First-principles data

Task: estimate the r2SCAN result for Y₄Co₃Ga₁₆ in No. 123.
Answer: magnetic moment 0.00 μB per atom

Task: estimate the r²SCAN+rVV10 result for BaAu₂S₂ in No. 141.
Answer: magnetic moment 0.00 μB per atom

Q: What does r²SCAN+rVV10 give for P₂Se₃ in No. 14?
A: The magnetic moment is 0.00 μB per atom.

Q: What does r2SCAN give for rock-salt TbTe (remark: 4f moments left out)?
A: The magnetic moment is 0.00 μB per atom.

Q: What does HSE06 give for BeCdGe2As4 in I-42m?
A: The magnetic moment is 0.00 μB per atom.

Task: estimate the HSE06 result for NbRuSb half-Heusler.
Answer: magnetic moment 0.00 μB per atom

Task: estimate the r²SCAN+U result for Ca₂MnTiO₅ in No. 46.
Answer: magnetic moment 0.00 μB per atom

Q: What does r2SCAN give for RbPO2F2 in Pnma?
A: The magnetic moment is 0.00 μB per atom.

Q: What does r²SCAN+U give for Ag₂Cu₂O₃ in No. 141?
A: The magnetic moment is 0.00 μB per atom.

Task: estimate the r²SCAN+U result for CaMg₃₀FeO₃₂ in No. 123 (remark: the magnetic order is undecided).
Answer: magnetic moment 0.06 μB per atom

Task: estimate the r2SCAN result for NiRhGe₄ in No. 123.
Answer: magnetic moment 0.00 μB per atom

Task: estimate the HSE06+D3 result for Cu₂InGaTe₄ in No. 82.
Answer: magnetic moment 0.00 μB per atom